Calculated properties

Pt2SnSTe3Se2 in Cm by PET-MAD-S 1.6 (machine-learned potential) (remark: doubtful: it includes the strain energy of another functional's geometry) → energy of formation -0.35 eV/atom
Zr2TiCo6P6 in Fmmm by DFT-r2SCAN → energy of formation -0.87 eV/atom